DFT results

Ag [Fm-3m], (557) surface, unreconstructed, vicinal to (111) / LDA on rescaled PBEsol geometries (remark: not checked against measurements) / γ_surf 1.26 J/m2; vs measured: Ag (Fm-3m): mean surface energy = 1.12 J/m² (polycrystal)
free-standing (100) slab of polar orthorhombic (Pca21) ZrO2 with 12 cation layers, polar axis along c, clean surfaces / r2SCAN on r2SCAN+rVV10 geometries (remark: not checked against measurements) / γ_surf (mean of both faces) 1.51 J/m2 / energy with respect to the bulk monoclinic (P21/c) phase 252.5 meV per cation / E(parent bulk) − E(monoclinic P21/c bulk) 50.0 meV per cation / absolute value of the vacuum-level discontinuity across the film 0.00 eV